| Formula | Symmetry | System | Method | Remark | Result |
|---|---|---|---|---|---|
| α-quartz SiO$_2$ | - | germanium–phosphorus defect pair (Ge$_{Si}$–P$_{Si}$), charge 0, spin 1/2, about C1 symmetry, nucleus: O with 1 Si at 1.61 Å and 1 Ge at 1.83 Å, 1.83 Å from the atom with the most spin | DD-PBE0 on HSE06 geometries | this charge is never the stable one | isotropic ¹⁷O hyperfine coupling a -98.7 MHz; axial ¹⁷O hyperfine coupling b (A∥ = a + 2b) -31.2 MHz; net spin on the atom (in its Voronoi cell) 0.177 electrons |
| alpha-Al2O3 | R-3c | vacancy of Al, charge +3, spin 2, about C1 symmetry, nucleus: O with 4 Al at 1.88 to 2.03 Å, 2.47 Å from the atom with the most spin | HSE06 | a lower, rearranged state exists; the state is in doubt; the ground state is unsure | isotropic ¹⁷O hyperfine coupling a -5.88 MHz; axial ¹⁷O hyperfine coupling b (A∥ = a + 2b) -7.13 MHz; quadrupole coupling eQVzz/h of ¹⁷O -1.27 MHz; field-gradient asymmetry η 0.73; net spin on the atom (in its Voronoi cell) 0.164 electrons; net s spin on the atom (in its PAW sphere) 0.004 electrons |
| monoclinic HfO$_2$ | - | silicon–vacancy defect pair (Si$_{Hf}$–V$_{O}$), charge +1, spin 1/2, on the O site with 3 Hf at a mean 2.08 Å, about C1 symmetry, nucleus: O with 4 Hf at 2.11 to 2.30 Å, 2.11 Å from the atom with the most spin | DD-PBE0 on HSE06 geometries | this charge is never the stable one | isotropic ¹⁷O hyperfine coupling a -12.0 MHz; axial ¹⁷O hyperfine coupling b (A∥ = a + 2b) -1.82 MHz; quadrupole coupling eQVzz/h of ¹⁷O -0.62 MHz; net spin on the atom (in its Voronoi cell) 0.013 electrons |
| monoclinic ZrO2 | P21/c | Si on Zr's site, charge -1, spin 1/2, about C1 symmetry, nucleus: O with 3 Zr at 2.08 to 2.18 Å, 2.69 Å from the atom with the most spin | HSE06 | - | isotropic ¹⁷O hyperfine coupling a -25.3 MHz; axial ¹⁷O hyperfine coupling b (A∥ = a + 2b) -3.49 MHz; quadrupole coupling eQVzz/h of ¹⁷O 0.90 MHz; field-gradient asymmetry η 0.48; net spin on the atom (in its Voronoi cell) 0.038 electrons; net s spin on the atom (in its PAW sphere) 0.003 electrons |
| InGaZnO$_4$ | P2/m | chromium-for-gallium substitution (Cr$_{Ga}$), Ga and Zn ordered in rows, charge +1, spin 1, about Cs symmetry, nucleus: O with 1 Cr at 1.75 Å and 2 Zn at 2.04 Å, 1.75 Å from the atom with the most spin | HSE06 | - | isotropic ¹⁷O hyperfine coupling a 2.08 MHz; axial ¹⁷O hyperfine coupling b (A∥ = a + 2b) -7.11 MHz; quadrupole coupling eQVzz/h of ¹⁷O 5.52 MHz; field-gradient asymmetry η 0.29; net spin on the atom (in its Voronoi cell) -0.005 electrons; net s spin on the atom (in its PAW sphere) -0.001 electrons |